First-principles data

transition-state theory on optB88-vdW//r2SCAN+rVV10 predicts that the reaction [C2H3O2]* + Hf(NMe2)4 → NMe2* + [C2H3O2]Hf(NMe2)3 (Hf(NMe2)4 = tetrakis(dimethylamido)hafnium) at a full inhibitor layer of acetic acid (bound by AcOH + NH2* → C2H3O2* + NH3; 4.3 per nm²), less one molecule per cell, on amorphous Si3N4 surface with 4.3 NH2 nm⁻² and 4.3 NH nm⁻² (at a gas pressure of 10 Pa, in a 1.16 nm² simulation cell) (remark: not checked against measurements; from a constrained structure, not a true saddle; its edge-sharing tetrahedra may be unusually reactive; one patch of a glass that a learned potential made; the slab has a lower form; with estimated vibrations) has a log10 of the rate constant from the adsorbed state in s⁻¹ at 250 °C of -0.7.